Computed values

Ca$_3$La$_6$BC$_2$Ge$_3$ (space group C2/m); DFT (PBEsol); density of states within about 0.4 eV of the Fermi level 0.463 states/eV per atom
WPO$_4$ (space group Cmcm), under 15 GPa; N12 (remark: doubtful: a missing or small moment may come from starting with too little spin, or none); density of states within about 0.4 eV of the Fermi level 0.528 states/eV per atom